First-principles data

With TASK, we obtain for N on O's site near the interface of amorphous Al2O3 on amorphous InGaZn4O7 (0.3 Å into the amorphous Al2O3 from interface 1, at a site bonded to 1 Al + 1 Ga + 2 Zn) (remark: one site in one model; a metastable level in HSE06; the glass itself may hold the carrier; includes a wider rearrangement of the stack; the same calculation in HSE06 missed its lab check) a 0/-1 CTL referenced to the VBM of amorphous InGaZn4O7 of 0.40 eV.
Calculations on O_i point defect near the interface of a-HfO2 on a-InGaZn4O7 (0.1 Å into the amorphous InGaZn4O7 from interface 2, bonded to 2 O at charge +2, bonded to 1 Ga + 1 Hf + 1 Zn at charge -2) with DFT-r2SCAN (remark: one site in one model; the glass itself may hold the carrier; not converged with the cell's size; the same calculation in HSE06 missed its lab check) yield a 0/-2 CTL referenced to the VBM of amorphous InGaZn4O7 of 0.76 eV.